Computed values

According to DFT (PBEsol), ScTl3C3 (#194) has a bulk modulus K of 93 GPa. According to r2SCAN meta-GGA, Pt2Pd5 (#12) (under biaxial strain of +1% in the (001) plane) has a density of states N(E) averaged over approximately EF ± 0.2 eV of 1.896 states/eV per atom, a ΔE vs. the undeformed cell of 1.720 meV/atom and a half-trace of the in-plane stress tensor (compression negative) of 1.834 GPa. According to vdW-DF-C09, CaLa2CoBi (#74) has a density of states N(E) averaged over approximately EF ± 0.2 eV of 0.666 states/eV per atom. At the PET-OMat-S (machine-learned potential) level, Nb6Cu7 (#166) shows an elastic tensor component C44 of 63.04 GPa, a Poisson's ratio (Hill) of 0.330, a longitudinal sound speed in the polycrystalline material of 5.248 km/s, a transverse sound velocity vt of the polycrystalline aggregate of 2.641 km/s and a Debye temperature (elastic) of 359.3 K.